amorphous phase of InGaZnO₄ (3 K/ps quench), Ga atom (bonded to 5 O; 3.95 Å from the defect) at an O vacancy (charge 0; the missing O was bonded to 1 In, 1 Ga and 2 Zn; nearest metals Zn at 1.7 Å, Ga at 1.8 Å, Zn at 2.3 Å, In at 2.4 Å and Zn at 2.9 Å) / r2SCAN (remark: not checked against measurements; a learned potential made the glass; with the core hole its sign may differ) / initial-state Ga 1s binding-energy shift (relative to its element's mean in the defect-free film): -0.18 eV / initial-state Ga 1s binding-energy shift (relative to the same atom without the defect): -0.10 eV